Simulation summary

When In4Al2NSbAs4 (Pm) (+1.5% uniaxial strain along [100]) is calculated with HSE06, the energy relative to the unstrained cell is 1.513 meV/atom and the uniaxial stress, positive in tension is 1.251 GPa. We ran HSE06 on TaTe4 (P4/mcc) (-0.8% uniaxial strain along [001]) and found that its energy relative to the unstrained cell is 0.569 meV/atom and its uniaxial stress, positive in tension is -0.772 GPa. We ran r2SCAN+SOC on CdGa4P4Se (R3m, no. 160) (+0.5% strain applied along the [0001] axis) and found that its energy relative to the unstrained cell is 0.256 meV/atom and its uniaxial stress, positive in tension is 0.763 GPa. We ran N12 on BaAu2P4 (Fddd) (+2% biaxial strain in the (010) plane) and found that its energy relative to the unstrained cell is 2.441 meV/atom and its mean in-plane stress, positive in tension is 0.922 GPa. We ran PET-OMAD-S (machine-learned potential) on TiPdAl (P63/mmc) (-1% biaxial strain in the (0001) plane) and found that its energy relative to the unstrained cell is 2.929 meV/atom and its mean in-plane stress, positive in tension is -3.163 GPa. When Al4N3P (P-43m, no. 215) ((001) biaxial strain, ε = +2.25%) is calculated with PBEsol, the energy relative to the unstrained cell is 7.886 meV/atom and the mean in-plane stress, positive in tension is 4.449 GPa. We ran rVV10 on SeTe2 (P1) (-0.5% biaxial strain in the (001) plane) and found that its energy relative to the unstrained cell is 0.429 meV/atom and its mean in-plane stress, positive in tension is -0.428 GPa. When rutile SnO2 (P42/mnm) (+3.6% shear strain between [001] and [110]) is calculated with r2SCAN+D3(BJ), the energy relative to the unstrained cell is 4.892 meV/atom and the shear stress is 3.628 GPa. We ran PET-OMat-S (machine-learned potential) on cubic antiperovskite Ca3GeO (Pm-3m) (+1.5% uniaxial strain along [001], other dimensions held) and found that its energy relative to the unstrained cell is 1.683 meV/atom and its uniaxial stress, positive in tension is 1.678 GPa. We ran r2SCAN on CoPdCu2N (P4/mmm, no. 123) ((001) biaxial strain, ε = -1.5%) (remark: doubtful: the cells may be in different spin or electronic states, so their differences needn't come from the stated change) and found that its energy relative to the unstrained cell is -6.942 meV/atom. We ran PET-OMAD-S (machine-learned potential) on ScBi2SbS6 (P1, no. 1) (-1.2% strain applied along the [001] axis) and found that its energy relative to the unstrained cell is 0.523 meV/atom and its uniaxial stress, positive in tension is -0.531 GPa. We ran LDA on trigonal Se ((0001) biaxial strain, ε = +4.5%) (remark: doubtful: it relaxed to a cell whose proportions differ from the given one's by over 8%) and found that its energy relative to the unstrained cell is 9.156 meV/atom and its mean in-plane stress, positive in tension is 1.521 GPa. When ZnAl4Sb4S (R3m) (+1.12% shear strain between [0001] and [1-100]) is calculated with PBEsol, the energy relative to the unstrained cell is 0.265 meV/atom and the shear stress is 0.276 GPa. We ran EAM (force field) on fcc Ag ((111) biaxial strain, ε = +3%) and found that its energy relative to the unstrained cell is 16.23 meV/atom and its mean in-plane stress, positive in tension is 4.647 GPa. We ran LDA on K3InBr4 (I4/mmm, no. 139) ((001) in-plane biaxial strain of +3.6%, no out-of-plane cell relaxation) and found that its energy relative to the unstrained cell is 13.61 meV/atom and its mean in-plane stress, positive in tension is 1.656 GPa. When GeSi3 (I-42d, no. 122) (+3% strain applied along the [100] axis) is calculated with GFN1-xTB (tight binding), the energy relative to the unstrained cell is 5.434 meV/atom and the uniaxial stress, positive in tension is 2.629 GPa. We ran LDA on HgMg3Te4 (Amm2, no. 38) (+2% strain applied along the [001] axis) and found that its energy relative to the unstrained cell is 0.878 meV/atom and its uniaxial stress, positive in tension is 0.436 GPa. We ran rev-vdW-DF2 on BaPbI (R-3m, no. 166) (+2% strain applied along the [11-20] axis) and found that its energy relative to the unstrained cell is 1.129 meV/atom and its uniaxial stress, positive in tension is 0.396 GPa. When Ga2AlAs3 (P3m1, no. 156) ((0001) in-plane biaxial strain of +3.6%, no out-of-plane cell relaxation) is calculated with PET-OMat-S (machine-learned potential), the energy relative to the unstrained cell is 27.79 meV/atom and the mean in-plane stress, positive in tension is 4.785 GPa. When Si3CSn2 (Imm2) (+1.5% biaxial strain in the (100) plane, other dimensions held) is calculated with PET-OMAD-S (machine-learned potential), the energy relative to the unstrained cell is 5.573 meV/atom and the mean in-plane stress, positive in tension is 2.841 GPa. We ran PET-OMat-S (machine-learned potential) on chalcopyrite ZnSiP2 (ε = -3% along [110], all other strain components zero) and found that its energy relative to the unstrained cell is 9.677 meV/atom and its uniaxial stress, positive in tension is -5.450 GPa. When WRh (Pmma, no. 51) ((010) biaxial strain, ε = -1.2%) is calculated with r2SCAN (remark: doubtful), the energy relative to the unstrained cell is 9.074 meV/atom. When Sr2GeO4 (I4/mmm) (+0.5% biaxial strain in the (001) plane) is calculated with PBEsol, the energy relative to the unstrained cell is 0.364 meV/atom and the mean in-plane stress, positive in tension is 1.123 GPa. When MgCd3SSe3 (R3m, no. 160) ((0001) biaxial strain, ε = -1%) is calculated with r2SCAN, the energy relative to the unstrained cell is 1.530 meV/atom and the mean in-plane stress, positive in tension is -0.906 GPa. When ZnS (R3m, no. 160) ((0001) biaxial strain, ε = +4.5%) is calculated with Stillinger-Weber (force field), the energy relative to the unstrained cell is 25.68 meV/atom and the mean in-plane stress, positive in tension is 5.174 GPa. When SiGe (R-3m, no. 166) ((0001) in-plane biaxial strain of +1.5%, no out-of-plane cell relaxation) is calculated with GFN1-xTB (tight binding), the energy relative to the unstrained cell is 5.737 meV/atom and the mean in-plane stress, positive in tension is 2.525 GPa. When Rb2NaInF6 (I4/m, no. 87) ((110) biaxial strain, ε = +3.6%) is calculated with BLYP+D3(BJ) (remark: doubtful), the energy relative to the unstrained cell is 10.23 meV/atom and the mean in-plane stress, positive in tension is 2.548 GPa. We ran r2SCAN on SnC (P3m1, no. 156) ((0001) biaxial strain, ε = +2.4%) and found that its energy relative to the unstrained cell is 18.51 meV/atom and its mean in-plane stress, positive in tension is 7.343 GPa. When AgSn2 (Fm-3m, no. 225) ((111) biaxial strain, ε = -0.8%) is calculated with PET-OMAD-S (machine-learned potential), the energy relative to the unstrained cell is -0.187 meV/atom and the mean in-plane stress, positive in tension is 0.070 GPa. We ran MACE-MPA-0 (machine-learned potential) on SrInClBr2 (P21/m, no. 11) ((001) biaxial strain, ε = -1.2%) and found that its energy relative to the unstrained cell is 0.782 meV/atom and its mean in-plane stress, positive in tension is -0.286 GPa. When C15 TaV2 (Fd-3m) (+1.6% biaxial strain in the (111) plane) is calculated with PET-MAD-S 1.6 (machine-learned potential), the energy relative to the unstrained cell is 6.095 meV/atom and the mean in-plane stress, positive in tension is 3.983 GPa. We ran r2SCAN on wolframite-type MgWO4 (applied [100]–[010] shear of +1.12%) and found that its energy relative to the unstrained cell is 0.187 meV/atom and its shear stress is 0.489 GPa.